Simulation summary

1. Zr4NbC5 (#139): optB86b-vdW density of states within about 0.4 eV of the Fermi level 0.232 states/eV per atom
2. PoSe3 (Im-3m), In substituting for Po, 1 in 16: r2SCAN (remark: doubtful: the k-mesh, or the interpolation on it, may be too coarse) density of states within about 0.4 eV of the Fermi level 0.438 states/eV per atom
3. Ru2Rh3CoAl6 (I4/mmm), neutral Ru-on-Al antisite (next to 4 Rh and 4 Ru), 24-atom cell: HSE06 density of states within about 0.4 eV of the Fermi level 0.208 states/eV per atom, spin polarisation near the Fermi level 1.30 %, largest spin moment on one atom 1.690 μB
4. Y3CTe (#63): PBEsol density of states within about 0.4 eV of the Fermi level 0.784 states/eV per atom
5. Sn3Ge3Si2 (Pm), Sb substituting for Sn (next to 3 Ge and 1 Sn), 1 in 12: PBEsol (remark: doubtful) density of states within about 0.4 eV of the Fermi level 0.159 states/eV per atom
6. Zr2Sn3S5Se5 (#1), substitutional phosphorus impurity at the sulfur site (P_S) (site 1 of 5), site fraction 1/10: rVV10 density of states within about 0.4 eV of the Fermi level 0.352 states/eV per atom
7. Pd6NiCu (#12): r2SCAN density of states within about 0.4 eV of the Fermi level 1.052 states/eV per atom, spin polarisation near the Fermi level -32.55 %, largest spin moment on one atom 1.203 μB
8. Ga4AlN2P3 (#160), substitutional germanium impurity at the gallium site (Ge_Ga) (site 3 of 4), site fraction 1/12: PBEsol (remark: doubtful: it relaxed to a cell whose proportions differ from the given one's by over 8%) density of states within about 0.4 eV of the Fermi level 0.096 states/eV per atom
9. Co3Pd2Ni5 (#8), neutral cobalt on the palladium site (Co_Pd) (next to 5 Co, 3 Ni and 5 Pd), 30-atom simulation cell: PBEsol density of states within about 0.4 eV of the Fermi level 1.264 states/eV per atom, spin polarisation near the Fermi level -68.16 %, net spin moment of the cell 28.96 μB, largest spin moment on one atom 1.887 μB
10. SrRh4Si3 (#123), neutral rhodium-site vacancy (V_Rh), 32-atom simulation cell: r²SCAN+D3(BJ)+SOC density of states within about 0.4 eV of the Fermi level 0.371 states/eV per atom
11. Fe6CoGe (#123), substitutional aluminum impurity at the cobalt site (Al_Co), site fraction 1/4: r2SCAN density of states within about 0.4 eV of the Fermi level 0.585 states/eV per atom, spin polarisation near the Fermi level -43.43 %, net spin moment of the cell 68.14 μB, largest spin moment on one atom 2.827 μB
12. Y2Ir3GaSi4 (P-4m2), neutral Si vacancy (site 3 of 3), 30-atom cell: HSE06 (remark: doubtful: the average over energy may be far from the value at the Fermi level itself, and can even change the other way) density of states within about 0.4 eV of the Fermi level 0.395 states/eV per atom
13. Zr6GeSb2 (#157), neutral antimony-site vacancy (V_Sb), 27-atom simulation cell: OFR2 density of states within about 0.4 eV of the Fermi level 0.663 states/eV per atom
14. PdAu5In2 (Pbam), Sn substituting for In, 1 in 8: optB88-vdW density of states within about 0.4 eV of the Fermi level 0.356 states/eV per atom
15. La2Zn4Al3Si (#115), neutral silicon-site vacancy (V_Si), 40-atom simulation cell: r²SCAN+D3(BJ) density of states within about 0.4 eV of the Fermi level 0.295 states/eV per atom
16. (11-20)-oriented ScS surface (#194), 3.6 Å thick film: r2SCAN density of states within about 0.4 eV of the Fermi level 0.601 states/eV per atom
17. HfZr4MoN6 (#6): PBEsol density of states within about 0.4 eV of the Fermi level 0.383 states/eV per atom
18. Zr5N5O2 (#12), neutral nitrogen-site vacancy (V_N) (5-fold site), 36-atom simulation cell: HSE06 (remark: doubtful: the average over energy may be far from the value at the Fermi level itself, and can even change the other way) density of states within about 0.4 eV of the Fermi level 0.075 states/eV per atom
19. In3AlN2P2 (Pmm2), neutral In vacancy (site 2 of 2), 32-atom cell: r2SCAN density of states within about 0.4 eV of the Fermi level 0.307 states/eV per atom
20. V6SiC3 (P21/m), neutral V vacancy (site 3 of 6), 40-atom cell: HSE06 density of states within about 0.4 eV of the Fermi level 0.420 states/eV per atom
21. Mo2IrRh (Pmm2), neutral Mo vacancy (site 2 of 2), 32-atom cell: PBEsol density of states within about 0.4 eV of the Fermi level 0.837 states/eV per atom
22. CaNi2Ga (#12), substitutional titanium impurity at the calcium site (Ti_Ca) (20-fold site), site fraction 1/9: r²SCAN+rVV10 density of states within about 0.4 eV of the Fermi level 0.544 states/eV per atom, spin polarisation near the Fermi level 5.32 %, net spin moment of the cell 1.487 μB, largest spin moment on one atom 1.270 μB
23. CV2 (#164), substitutional antimony impurity at the vanadium site (Sb_V), site fraction 1/18: r2SCAN (remark: doubtful: the average over energy may be far from the value at the Fermi level itself, and can even change the other way) density of states within about 0.4 eV of the Fermi level 0.503 states/eV per atom
24. A15 V3Co, substitutional antimony impurity at the cobalt site (Sb_Co), site fraction 1/8: r2SCAN density of states within about 0.4 eV of the Fermi level 1.030 states/eV per atom